Crystal & Case & Theory & Remark & Stable charge with the Fermi level at the VBM of amorphous La2O3 [e] & Stable charge with the Fermi level at the CBM of amorphous La2O3 [e] \\
\hline
oxygen interstitial close to the amorphous La2O3/amorphous SiO2 interface & on the a-La2O3 side, 1.8 Å from interface 1, bonds to La: 4 at charge +2, 4 at charge -2 & HISS & one site in one model; shallow levels aren't counted; includes a wider rearrangement of the stack; the defect moves or rebonds away from this site; its depth differs with its charge & 2 & -2 \\
O vacancy near the amorphous La2O3/amorphous HfO2 interface & site in the amorphous La2O3 film, 1.2 Å off interface 1, bonds to 1 hafnium and 3 lanthanum & DFT-r2SCAN & one site in one model; shallow levels aren't counted; includes a wider rearrangement of the stack; a lower structure may be missing & 2 & -1 \\